Simulation summary

Formula, Space group, Functional, Volumetric mass density [g/cm3], Energy relative to competing phases [meV/atom], Cohesion energy [eV atom⁻¹]
CuInCr4Se8, F-43m, r2SCAN, 5.62, -30, 3.68
calcium lanthanum nitride Ca3La2N3, "I4/mmm, no. 139", r2SCAN, 4.06, 33, 4.62